Computed values

[DFT-PBE] NiCoTiSi6 [P3m1]: ΔHf = -0.34 eV atom⁻¹